First-principles data

triclinic SiGe<sub>3</sub>O<sub>8</sub> in P1, No. 1; r2SCAN+rVV10 (remark: doubtful: it includes the strain energy of another functional's geometry); mixing enthalpy with respect to Ama2 GeO<sub>2</sub> and Ama2 SiO<sub>2</sub> 6.646 meV/atom